Compound, Symmetry, System, Method, Result
Ba2Mg2BiSbH2, "P2_1/m, No. 11", 2/2 SL, hybrid DFT (HSE06), computed E_gap 1.34 eV
Ba2MoWO8, "P2/c, No. 13", 2/2 SL, DFT (r2SCAN), electron band mass 2.47 m0
LaGaTeSe, "Pm, No. 6", 4/4 SL, DFT-PBEsol, V/N 26.1 Å³/atom
zinc metasilicate (ZnSiO3), "R3c, No. 161", -, mTASK, electron band mass 0.35 m0